Calculated properties

We ran r2SCAN+rVV10 on orthorhombic Bi3Sn3La2 in No. 47 and found that its ε2^inter(3 eV) is 14 and its ε2^inter(5 eV) is 6.1.

We ran r²SCAN on Ca5AuZn2 in I4/mcm and found that its ε2^inter(0.5 eV) is 76, its ε2^inter(0.75 eV) is 48, its ε2^inter(1 eV) is 37, its ε2^inter(1.25 eV) is 26, its ε2^inter(1.5 eV) is 15 and its ε2^inter(2 eV) is 9.2.

When orthorhombic PtY4Ge8 in No. 25 is calculated with r²SCAN, the ε2^inter(0.5 eV) is 55, the ε2^inter(0.75 eV) is 41, the ε2^inter(1 eV) is 27, the ε2^inter(1.25 eV) is 22, the ε2^inter(1.5 eV) is 20 and the ε2^inter(2 eV) is 19.

When BaIn2Sn2 in I4/mmm is calculated with r²SCAN, the ε2^inter(0.5 eV) is 33, the ε2^inter(0.75 eV) is 28, the ε2^inter(1 eV) is 29, the ε2^inter(1.25 eV) is 26, the ε2^inter(1.5 eV) is 25 and the ε2^inter(2 eV) is 29.

We ran r²SCAN on monoclinic Sn2PdIrLa in No. 11 and found that its ε2^inter(3 eV) is 8.6 and its ε2^inter(5 eV) is 7.8.

When tetragonal In3BaGe in No. 107 is calculated with r²SCAN, the ε2^inter(0.5 eV) is 37, the ε2^inter(0.75 eV) is 61, the ε2^inter(1 eV) is 36, the ε2^inter(1.25 eV) is 29, the ε2^inter(1.5 eV) is 27 and the ε2^inter(2 eV) is 27.

We ran r²SCAN on ScMgIn in P-62m and found that its ε2^inter(0.5 eV) is 26, its ε2^inter(0.75 eV) is 46, its ε2^inter(1 eV) is 46, its ε2^inter(1.25 eV) is 39, its ε2^inter(1.5 eV) is 37 and its ε2^inter(2 eV) is 22.

When rhombohedral Au4MgCa2Sr in No. 166 is calculated with r²SCAN, the ε2^inter(0.5 eV) is 75, the ε2^inter(0.75 eV) is 59, the ε2^inter(1 eV) is 41, the ε2^inter(1.25 eV) is 22, the ε2^inter(1.5 eV) is 14 and the ε2^inter(2 eV) is 11.

We ran r²SCAN on orthorhombic Zr5Sc in No. 38 and found that its ε2^inter(3 eV) is 15 and its ε2^inter(5 eV) is 7.7.

We ran r²SCAN on VCrCo2 in P4/mmm and found that its ε2^inter(0.5 eV) is 48, its ε2^inter(0.75 eV) is 38, its ε2^inter(1 eV) is 26, its ε2^inter(1.25 eV) is 22, its ε2^inter(1.5 eV) is 25 and its ε2^inter(2 eV) is 31.

We ran r²SCAN on monoclinic Ag3Pd2Y2 in No. 12 and found that its ε2^inter(0.5 eV) is 50, its ε2^inter(0.75 eV) is 38, its ε2^inter(1 eV) is 30, its ε2^inter(1.25 eV) is 23, its ε2^inter(1.5 eV) is 18 and its ε2^inter(2 eV) is 12.

We ran r²SCAN on TbH3 in P-3c1 and found that its ε2^inter(0.5 eV) is 0.00, its ε2^inter(0.75 eV) is 0.00, its ε2^inter(1 eV) is 0.00, its ε2^inter(1.25 eV) is 0.00, its ε2^inter(1.5 eV) is 0.00 and its ε2^inter(2 eV) is 0.70.

When tetragonal Ni12Ti3Zr in No. 123 is calculated with r²SCAN, the ε2^inter(3 eV) is 25 and the ε2^inter(5 eV) is 6.8.

When Mg2IrZn3 in R-3m is calculated with r²SCAN, the ε2^inter(3 eV) is 15 and the ε2^inter(5 eV) is 8.3.

We ran r2SCAN+rVV10 on monoclinic Sc5GeTe5 in No. 12 and found that its ε2^inter(0.5 eV) is 3.4, its ε2^inter(0.75 eV) is 3.6, its ε2^inter(1 eV) is 4.2, its ε2^inter(1.25 eV) is 6.0, its ε2^inter(1.5 eV) is 9.3 and its ε2^inter(2 eV) is 10.

We ran r²SCAN on AgMn2S4 in Fd-3m and found that its ε2^inter(3 eV) is 8.2 and its ε2^inter(5 eV) is 6.8.